[HSE] NaLi2AlF6 in P4_2/n, #86: calculated least direct gap = 10.62 eV